Crystal	Space group	System	Method	Energy of formation [eV]
Al8SbAs7	F-43m	neutral Sb monovacancy, Sb-rich conditions	r2SCAN	3.6